First-principles data

r2SCAN run on hexagonal LaPt3B2 (P6/mmm, no. 191) finished: formation energy from the elements = -0.59 eV/atom